First-principles data

Cs₄CuKO₂Se [P4/mmm, No. 123]
functional: r2SCAN
compression modulus: 22 GPa

FeMnNi₅Pt [P4/mmm, No. 123]
functional: PET-OMat-S (machine-learned potential)
compression modulus: 106 GPa

Sc2ZrNiCu2Ga3 [Imm2]
functional: SevenNet-0 (machine-learned potential)
compression modulus: 108 GPa

CdK₂P₂Rb₂ [R-3m, No. 166]
functional: PET-OMat-S (machine-learned potential)
compression modulus: 14 GPa

BiInZr₆ [Pm-3, No. 200]
functional: r2SCAN
compression modulus: 102 GPa

HfInRhRu [P-43m, No. 215]
functional: PBEsol
compression modulus: 203 GPa

La2S2Te [P-3m1]
functional: PBEsol
compression modulus: 59 GPa

Cd₁₂Mo [Im-3, No. 204]
functional: MACE-MPA-0 (machine-learned potential)
compression modulus: 52 GPa

Cr₄Mg [I4/m, No. 87], constrained to the Cr₄Al lattice
functional: PET-OMat-S (machine-learned potential)
compression modulus: 211 GPa

Ba2TaO4 [I4/mmm]
functional: MACE-MPA-0 (machine-learned potential)
compression modulus: 71 GPa

AlCa₄Ni₄ [C2/m, No. 12]
functional: MACE-MPA-0 (machine-learned potential)
compression modulus: 48 GPa

Cd₃HgSeTe₃ [P3m1, No. 156]
functional: Stillinger-Weber (force field)
compression modulus: 45 GPa

Pd3Au2AgPb2 [Amm2]
functional: PET-OMat-S (machine-learned potential)
compression modulus: 89 GPa

MoN₄Na₂Sn [I-4, No. 82]
functional: HSE06
compression modulus: 73 GPa

Hf₄N₄RuV [Cm, No. 8]
functional: MACE-MPA-0 (machine-learned potential)
compression modulus: 208 GPa

Re5Fe [Cmmm]
functional: r2SCAN
compression modulus: 333 GPa